DFT results

According to r²SCAN+D3(BJ), a neutral vacancy on the In sublattice in In2STe2 (Fdd2) (pure-element reservoirs, 30-atom supercell) (remark: doubtful: it includes the strain energy of another functional's geometry) has an E_f of 2.40 eV.

At the optB86b-vdW level, the neutral Pt self-interstitial in Ag3PtF7 (Cm) (pure-element reservoirs, 33-atom supercell) (remark: doubtful: it includes the strain energy of another functional's geometry) shows an E_f of 1.71 eV.

According to r²SCAN, a neutral Te vacancy in RbAg3Te2 (P-3m1) (36-atom cell, from the pure elements) has an E_f of 2.32 eV.

At the LAK level, a neutral Si-on-Ge antisite (next to 4 Ge) in Ge3Si (Cmcm) (32-atom cell, Ge-rich) (remark: doubtful: it includes the strain energy of another functional's geometry) shows an E_f of -0.21 eV.

At the PBEsol level, neutral antisite Co on the Ru sublattice (site 2 of 3) in Ru5CoAl6 (P4/mmm) (pure-element reservoirs, 24-atom supercell) shows an E_f of 0.16 eV.

According to PET-OMat-S (machine-learned potential), a neutral B vacancy in Ga4BAs4Sb (R3m) (40-atom cell, from the pure elements) has an E_f of -0.33 eV.

According to SOGGA, a neutral Cl interstitial in BaZnCl4 (Pbcn) (24-atom cell, from the pure elements) (remark: doubtful: it includes the strain energy of another functional's geometry) has an E_f of 0.80 eV.

According to PBEsol, a neutral vacancy on the C sublattice in Si5C (P2/m) (48-atom simulation cell, Si-rich chemical potentials) has an E_f of 2.26 eV.

At the rVV10 level, a neutral As-on-Ge antisite (site 3 of 3) in La2Pd4Ge3As (P4mm) (30-atom cell, from the pure elements) (remark: doubtful: it includes the strain energy of another functional's geometry) shows an E_f of -0.04 eV.

At the LDA level, neutral antisite Pt on the Ca sublattice in CaPtAl (Pbcm) (pure-element reservoirs, 24-atom supercell) (remark: doubtful: it includes the strain energy of another functional's geometry) shows an E_f of 1.46 eV.

According to PBEsol, a neutral vacancy on the O sublattice (site 1 of 2) in Ca2ZnO3 (Immm) (pure-element reservoirs, 30-atom supercell) has an E_f of 5.46 eV.

At the HSE06 level, a neutral vacancy on the Rh sublattice (site 1 of 3) in Rh5Pt2 (I4/mmm) (35-atom simulation cell, Rh-rich chemical potentials) (remark: doubtful: it includes the strain energy of another functional's geometry) shows an E_f of 2.09 eV.

According to HSE06, neutral antisite Cd on the Zn sublattice (site 1 of 2) in MgCdZn2Te4 (I-4) (pure-element reservoirs, 40-atom supercell) (remark: doubtful: it includes the strain energy of another functional's geometry) has an E_f of 0.09 eV.

According to PET-OMat-S+D3(BJ) (machine-learned potential), a neutral vacancy on the Ag sublattice in Cs2ScAgF6 (Fm-3m) (pure-element reservoirs, 40-atom supercell) has an E_f of 0.61 eV.

At the vdW-DF-cx level, neutral antisite Tl on the Fr sublattice in Fr2NaTlCl6 (Fm-3m) (pure-element reservoirs, 40-atom supercell) (remark: doubtful: it includes the strain energy of another functional's geometry) shows an E_f of 2.56 eV.

At the OFR2 level, a neutral Bi interstitial in La4BiAsSe2 (P2/m) (32-atom cell, from the pure elements) (remark: doubtful: it includes the strain energy of another functional's geometry) shows an E_f of 2.45 eV.